Computed values

According to PBEsol, La8N4S3Se3 (space group Pm) has a m_h* (harmonic average over directions) of 1.076 m_e. According to r2SCAN, TiWRu2 (space group P4/mmm) has a DOS near E_F (about ±0.2 eV) of 0.669 states/eV per atom and a mean Fermi velocity ⟨v_F⟩ of 4.653 10⁵ m/s. At the MACE-MPA-0 (machine-learned potential) level, SrFePbBi (space group I4/mmm) (remark: not the ground state) shows a frequency of the lowest Γ-point optical mode (negative values denote imaginary frequencies) of -48.17 1/cm. According to SCAN, Pt2Ni2GeSi3 (space group Pm) (remark: doubtful: it includes the strain energy of another functional's geometry) has an E_f of -0.61 eV/atom.